Relaxed structures from a DFT study of Ba on Hf's site next to interstitial Cu in HfO2 (P21/c)

They can include metastable forms, forms that only their symmetry keeps from distorting, and reference structures, such as a clean host or a free molecule. Many lattices were held, and may come from another functional. Learned potentials proposed many of the starting structures, and made any amorphous part.

A supercell with the defect (1 Ba, 1 Cu, 47 Hf and 96 O atoms, charge +1, net moment 2 μB), relaxed in HSE06:
145
Lattice="-4.2489 10.3633 -5.2169 4.2489 10.3633 5.2169 11.0918 -5.1816 -5.2374" pbc="T T T"
Hf 7.684 5.396 -8.94
O 6.134 6.551 -7.956
O 6.606 3.851 -7.74
O 6.601 9.056 -7.699
O 8.421 6.084 -7.053
O 8.477 0.87 -7.04
O 3.349 6.043 -7.018
O 8.402 11.211 -6.968
Hf 5.079 4.982 -6.77
Hf 5.031 10.147 -6.696
Hf 7.29 2.377 -6.34
Hf 2.165 7.542 -6.309
Hf 7.273 7.583 -6.314
O 3.944 3.426 -6.083
O 8.978 3.456 -6.054
O 9.007 8.659 -6.069
O 9.034 -1.7 -6.036
O 3.89 8.622 -5.997
O -1.227 8.655 -6.023
O 10.829 -3.918 -5.361
O 5.729 1.236 -5.369
O 0.639 6.421 -5.372
O 10.82 6.539 -5.384
O 5.73 6.454 -5.343
O 0.612 11.604 -5.336
O 5.717 11.609 -5.299
O 10.813 11.622 -5.345
O 10.722 1.2 -5.18
O 6.228 3.946 -5.161
O 1.115 9.092 -5.184
O 11.116 4.124 -5.059
O 6.197 9.109 -5.109
O 7.975 1.764 -4.405
O 2.91 6.895 -4.357
O 8.048 6.934 -4.446
O -2.175 12.067 -4.428
O 2.945 12.079 -4.406
O 8.014 12.135 -4.388
Hf 9.734 -2.361 -4.163
Hf 4.715 2.764 -4.198
Hf 9.729 2.827 -4.167
Hf -0.505 7.987 -4.162
Hf 9.777 7.998 -4.178
Hf 4.657 13.194 -4.16
Hf 4.637 7.981 -4.142
Hf -0.434 13.111 -4.126
Hf 9.752 13.179 -4.142
Hf 6.923 5.406 -3.762
Hf 1.694 10.573 -3.752
Hf 6.87 0.203 -3.718
Hf 1.769 5.331 -3.696
Hf 11.942 5.428 -3.699
Hf 6.902 10.575 -3.717
Hf 11.979 10.568 -3.696
Hf 6.869 15.775 -3.701
Hf 11.747 0.258 -3.566
O 3.582 4.274 -3.501
O 8.612 9.523 -3.463
O 8.592 14.717 -3.451
O 8.597 -0.845 -3.414
O 8.598 4.355 -3.434
O -1.827 9.415 -3.403
O 3.392 9.442 -3.379
O 3.482 14.663 -3.421
O 0.147 6.417 -2.848
O 0.427 9.262 -2.766
O 5.302 1.309 -2.735
O 5.332 6.505 -2.748
O 10.404 6.536 -2.744
O 10.415 11.698 -2.741
O 0.186 11.76 -2.721
O 5.335 11.751 -2.748
O 5.3 16.875 -2.746
O 10.315 1.395 -2.627
O 5.914 3.769 -2.585
O 5.785 -1.36 -2.536
O 0.675 3.815 -2.485
O 10.89 3.86 -2.485
O 10.897 9.028 -2.528
O 5.789 9.061 -2.524
O 0.636 14.232 -2.523
O 5.792 14.222 -2.499
O 7.57 0.809 -1.786
O 2.522 0.901 -1.815
O 2.63 5.746 -1.784
O 7.589 6.033 -1.825
O 12.717 6.061 -1.816
O 2.426 11.149 -1.79
O 7.594 11.204 -1.81
O 2.521 16.413 -1.817
Hf 4.467 4.904 -1.684
Hf 4.257 10.346 -1.684
Hf 4.237 -0.238 -1.558
Hf 9.326 10.14 -1.554
Hf -0.869 5.026 -1.514
Hf 9.33 4.981 -1.546
Hf -0.998 10.184 -1.544
Hf 4.228 15.327 -1.531
Hf -0.922 15.353 -1.509
Ba 1.562 7.863 -1.209
Hf 1.285 2.347 -1.079
Hf 6.474 2.342 -1.086
Hf 11.514 2.409 -1.054
Hf 6.437 7.549 -1.092
Hf 11.559 7.58 -1.102
Hf 1.298 12.759 -1.091
Hf 6.477 12.759 -1.09
Hf 1.327 17.899 -1.052
O 8.177 3.441 -0.833
O 3.07 3.462 -0.8
O 13.251 3.454 -0.826
O 8.162 8.619 -0.841
O 3.059 13.792 -0.822
O 3.788 8.693 -0.65
O 4.913 6.338 -0.098
O 9.995 6.446 -0.139
O 4.907 11.574 -0.116
Cu 2.572 5.137 0.017
O 0.273 3.931 0.136
O 5.391 3.861 0.067
O 10.452 3.944 0.11
O 10.463 9.11 0.081
O 0.239 14.318 0.086
O 5.356 14.261 0.12
O 0.193 19.477 0.108
O 5.573 8.973 0.301
O 7.211 6.866 0.777
O 12.277 6.935 0.794
O 2.056 12.074 0.786
O 7.205 12.092 0.784
O 2.043 17.241 0.786
O 2.194 6.737 0.995
Hf 8.904 7.973 1.054
Hf 3.755 13.17 1.091
Hf 3.857 7.961 1.267
Hf 6.037 5.368 1.517
Hf 6.045 10.637 1.554
O 2.558 4.306 1.756
O 2.567 9.437 1.785
O 7.721 9.484 1.8
O 2.589 14.644 1.817
O 4.432 11.684 2.497
O 4.486 6.482 2.553
O 4.896 9.028 2.778
Hf 3.316 10.141 3.703

A supercell with the defect (1 Ba, 1 Cu, 47 Hf and 96 O atoms, charge +1), relaxed in HSE06:
145
Lattice="-4.2489 10.3633 -5.2169 4.2489 10.3633 5.2169 11.0918 -5.1816 -5.2374" pbc="T T T"
Hf 7.45 5.426 -8.786
O 6.053 6.577 -7.828
O 6.604 3.872 -7.695
O 6.636 9.041 -7.689
O 8.427 0.902 -7.059
O 3.321 5.978 -6.983
O 8.415 6.051 -7.024
O 8.479 11.23 -7.043
Hf 5.028 4.956 -6.679
Hf 5.077 10.166 -6.748
Hf 7.283 2.405 -6.314
Hf 2.244 7.531 -6.301
Hf 7.263 7.589 -6.266
O 8.985 -1.735 -6.058
O 9.022 3.496 -6.114
O 3.906 3.414 -6
O 3.943 8.616 -6.044
O 8.997 8.638 -6.041
O -1.199 8.69 -5.988
O 10.833 1.363 -5.388
O 10.817 6.45 -5.372
O 5.755 11.621 -5.351
O 10.83 11.608 -5.365
O 5.743 1.274 -5.345
O 0.624 6.436 -5.325
O 5.715 6.423 -5.287
O 0.714 11.556 -5.324
O 1.138 9.064 -5.163
Cu -1.665 10.26 -5.195
O 10.659 -4.015 -5.148
O 6.206 3.926 -5.106
O 6.207 9.114 -5.09
O 11.073 -1.042 -5.029
O 8.069 1.761 -4.46
O 2.93 6.932 -4.397
O 8.024 6.935 -4.4
O 2.981 12.081 -4.408
O 8.028 12.107 -4.423
O -2.024 11.794 -4.306
Hf 9.793 2.833 -4.191
Hf 9.751 7.998 -4.153
Hf 9.724 13.171 -4.16
Hf 9.697 -2.347 -4.141
Hf 4.639 2.803 -4.127
Hf -0.394 7.885 -4.123
Hf 4.665 7.988 -4.126
Hf -0.308 13.207 -4.107
Hf 4.684 13.168 -4.149
Hf 6.933 0.244 -3.765
Hf 11.945 0.244 -3.7
Hf 1.757 5.378 -3.719
Hf 6.885 5.394 -3.699
Hf 11.993 5.39 -3.711
Hf 1.804 10.57 -3.699
Hf 6.87 10.583 -3.694
Hf 11.936 10.571 -3.728
Hf 6.874 15.749 -3.715
O 8.616 4.34 -3.466
O -1.697 9.488 -3.544
O 8.593 -0.814 -3.424
O 3.471 4.314 -3.414
O 3.491 9.489 -3.419
O 8.593 9.526 -3.445
O 3.54 14.697 -3.407
O 8.613 14.709 -3.417
O 5.346 1.327 -2.752
O 0.431 4.09 -2.787
O 10.426 6.519 -2.757
O 10.409 1.358 -2.748
O 5.334 6.543 -2.718
O 0.204 6.57 -2.705
O 0.234 11.693 -2.714
O 5.309 11.694 -2.738
O 10.391 11.732 -2.742
O 5.317 16.867 -2.729
O 5.929 -1.402 -2.586
O 10.91 3.845 -2.539
O 5.816 3.857 -2.517
O 5.792 9.036 -2.489
O 10.862 9.035 -2.532
O 0.622 9.052 -2.541
O 0.678 14.222 -2.492
O 5.822 14.183 -2.527
O 7.59 0.86 -1.815
O 2.462 5.963 -1.773
O 7.614 6.025 -1.806
O 12.72 6.045 -1.821
O 2.513 11.227 -1.815
O 7.602 11.218 -1.793
O 2.548 16.468 -1.8
Hf 4.53 -0.24 -1.679
O 2.644 0.55 -1.668
Hf 9.348 4.964 -1.564
Hf 4.26 15.319 -1.553
Hf -0.996 5.009 -1.547
Hf 4.283 5.026 -1.546
Hf 4.228 10.148 -1.529
Hf -0.896 10.207 -1.526
Hf 9.332 10.162 -1.548
Hf -0.925 15.297 -1.547
Ba 1.373 2.611 -1.176
Hf 6.473 2.423 -1.065
Hf 11.555 2.386 -1.111
Hf 1.326 7.56 -1.095
Hf 6.468 7.56 -1.094
Hf 11.538 7.563 -1.126
Hf 1.326 12.733 -1.085
Hf 6.422 12.723 -1.086
Hf 1.261 17.86 -1.085
O 8.187 8.623 -0.851
O 3.555 3.395 -0.774
O 8.219 3.433 -0.839
O 13.284 3.455 -0.825
O 3.061 8.624 -0.813
O 3.034 13.84 -0.82
O 9.98 6.425 -0.154
O 4.894 11.606 -0.154
O 4.897 6.441 -0.1
O 5.383 14.277 0.032
O 10.498 3.934 0.08
O 5.361 9.098 0.124
O 10.482 9.135 0.055
O 0.247 9.151 0.073
O 0.202 14.289 0.081
O 0.265 19.462 0.132
O 5.61 3.929 0.222
O 2.064 6.887 0.789
O 7.215 6.921 0.782
O 12.206 6.962 0.826
O 2.042 12.067 0.767
O 2.085 17.251 0.79
O 7.153 12.074 0.904
Hf 8.959 7.958 1.021
Hf 3.747 13.175 1.035
Hf 3.769 7.971 1.087
Hf 6.072 5.431 1.533
Hf 6.001 10.498 1.515
O 2.565 4.212 1.757
O 2.587 9.451 1.82
O 7.827 9.47 1.766
O 2.424 14.595 1.809
O 4.374 11.554 2.342
O 4.436 6.488 2.501
O 4.933 8.984 2.734
Hf 3.353 10.175 3.697
